Calculations on an N atom (in C2H6N; bonded to 2 C, and to Zr of the surface; N-C 1.44 to 1.45 Å, N-surface Zr 2.09 Å) of the adsorbed product of the step Hf(NMe2)3* → Hf(NMe2)2* + NMe2* (earlier: Hf(NMe2)4 dissociates at its bond to NMe2) on pristine ($\bar{1}$11) facet of m-ZrO$_2$ (coverage 0.75 per nm²) with HSE06 ΔSCF on r²SCAN+rVV10 geometries (remark: not checked against measurements; the product may have lower forms) yield a shift of the nitrogen 1s binding energy from that of nitrogen bonded to 2 C and one Hf in tetrakis(dimethylamino)hafnium vapour of -0.93 eV. With PBEsol ΔSCF on r²SCAN geometries, we obtain for a complex of a B antisite on the N site and Al on the B site in h-boron nitride (at the measured lattice, charge +2, atom: N with 4 B at 1.54 to 1.63 Å, 1.6 Å from the defect) (remark: such values missed their lab check) a N 1s binding energy shift with respect to the pristine bulk of 3.03 eV. With HSE06 ΔSCF on r²SCAN+rVV10 geometries, we obtain for an N atom (in a molecule with no bond to the surface; bonded to 2 C and Si; one of 3 alike) of intact adsorbed SiH(NMe2)3 on TMS-functionalized α-cristobalite SiO$_2$(101) with 2.4 O-TMS and 2.4 OH per nm² (coverage 0.61 per nm²) (remark: not checked against measurements; one of several forms of this termination) a N 1s XPS chemical shift vs. gas-phase SiH[N(CH3)2]3 (N bonded to 2 C and Si) of -0.31 eV.